At the rev-vdW-DF2 level, the band of the O-H stretch of OH bonded to Si (the lower in wavenumber of 2 such; one mode per cell) at the reacting site after the step O-SiMe3* + Al2Me6 → O-Al2Me5* + SiMe4 (earlier: SiMe3(NMe2) binds at O-H and loses NMe2 as HNMe2) on α-cristobalite SiO2(101) surface with 4.9 single silanol groups per nm² (simulation cell of 1.6 nm²) (remark: not checked against measurements; the product may have lower forms) shows an absolute IR intensity A per cell (E-field perpendicular to the surface) of 21 km/mol.